15R-zinc sulfide, ε_[0001] = +1.5%, uniaxial by vdW-DF-C09 → CBM effective mass 0.16 mₑ [experimental value: unstrained ZnS (phase not stated): electron mass 0.28 m_e (300 K)]
indium bismuth sulfide In2BiS (P4/mmm) by PBEsol → C13 24.87 GPa, C33 123.5 GPa, C44 18.04 GPa, Poisson's ratio (Hill) 0.309, polycrystalline longitudinal sound velocity 3.451 km s⁻¹, S-wave velocity of the polycrystalline material 1.815 km s⁻¹
cesium rubidium manganese oxide CsRb2MnO4 (I-4) by mBJ → largest local spin magnetic moment μ_spin 1.384 Bohr magnetons
platinum indium silicide Pt6In8Si (R-3) by PBEsol → average DOS within approximately ±0.4 eV of the Fermi level 0.256 states/eV per atom
chromium vanadium phosphide CrV3P4 (Pm), (001) biaxial strain, ε = +2% by HSEsol → volume per atom 12.6 Å³/atom
C18H12CuS12 (P-1) by r2SCAN+D3(BJ) → first-shell S bond distance (max.) 1.742 Å
Ag2HgSiS3Te (Cm) by HSE06 → calculated minimum direct band gap 1.394 eV
W-Ni compound WNi7 (P-6m2) by EAM (force field) → volume per atom 11.5 Å³/atom
barium gold cadmium germanide BaAuCdGe2 (I-4m2) by r2SCAN → lattice parameter a 4.620 Å, unit-cell parameter c 11.09 Å, density 8.309 g/cm^3, mean nearest-neighbour (NN) spacing 2.826 Å
Cs2Ag2HfSe4 (C222) by r2SCAN → volume per atom 32.2 Å³/atom
Na2YSbTe4 (P2/m) by r2SCAN → bulk modulus B 32 GPa
NaSrHfNbO6 (F-43m) by r2SCAN → ΔEf -3.25 eV atom⁻¹